DFT results

crystal  space group  functional  remark  result
Co$_2$Fe$_3$Ti(PO$_4$)$_6$  #146  r2SCAN+U  -  single-crystal elastic constant C11 240 GPa; single-crystal elastic constant C12 120 GPa; single-crystal elastic constant C13 79.7 GPa; single-crystal elastic constant C33 178 GPa; single-crystal elastic constant C44 34.7 GPa; single-crystal elastic constant C14 4.8 GPa
Sc2MgIn9  P4/mmm  r²SCAN  elastically unstable  single-crystal elastic constant C11 78.6 GPa; single-crystal elastic constant C12 49.5 GPa; single-crystal elastic constant C13 44.5 GPa; single-crystal elastic constant C33 81.3 GPa; single-crystal elastic constant C44 -2.3 GPa; single-crystal elastic constant C66 14.9 GPa
AgAu6Sn  P-6m2  r²SCAN  -  single-crystal elastic constant C11 166 GPa; single-crystal elastic constant C12 124 GPa; single-crystal elastic constant C13 109 GPa; single-crystal elastic constant C33 145 GPa; single-crystal elastic constant C44 14.4 GPa
intermetallic Ba$_5$SrAu$_4$  #12  r²SCAN  -  single-crystal elastic constant C44 11.8 GPa; single-crystal elastic constant C55 7.6 GPa; single-crystal elastic constant C66 8.3 GPa; single-crystal elastic constant C15 2.5 GPa; single-crystal elastic constant C25 -1.6 GPa; single-crystal elastic constant C35 -0.9 GPa
Y2Ni3Si5  Ibam  r²SCAN  -  single-crystal elastic constant C44 98.8 GPa; single-crystal elastic constant C55 84.0 GPa; single-crystal elastic constant C66 106 GPa
iron cobalt silicide (Fe$_3$CoSi$_4$)  #146  r²SCAN  -  single-crystal elastic constant C11 386 GPa; single-crystal elastic constant C12 158 GPa; single-crystal elastic constant C13 128 GPa; single-crystal elastic constant C33 415 GPa; single-crystal elastic constant C44 126 GPa; single-crystal elastic constant C14 -29.0 GPa
intermetallic Y$_3$NiZn$_3$  #44  r²SCAN  -  single-crystal elastic constant C11 79.8 GPa; single-crystal elastic constant C12 54.9 GPa; single-crystal elastic constant C13 53.7 GPa; single-crystal elastic constant C22 112 GPa; single-crystal elastic constant C23 59.2 GPa; single-crystal elastic constant C33 107 GPa
titanium tin telluride (TiSnTe$_6$)  #12  r2SCAN+rVV10  -  single-crystal elastic constant C44 23.0 GPa; single-crystal elastic constant C55 9.3 GPa; single-crystal elastic constant C66 9.7 GPa; single-crystal elastic constant C15 0.8 GPa; single-crystal elastic constant C25 -1.2 GPa; single-crystal elastic constant C35 -4.2 GPa